formula & space group & functional & V/N [Å3/atom] \\
\hline
BaCd2O3 & P-3m1 & DFT-PBEsol & 15.2 \\